Crystal & Symmetry & Functional & Lattice constant a [Å] & Lattice constant c [Å] \\
\hline
ordered Fe$_3$Ge$_{0.5}$Si$_{0.5}$ & P4/mmm, #123 & PBEsol & 3.557 & 7.093 \\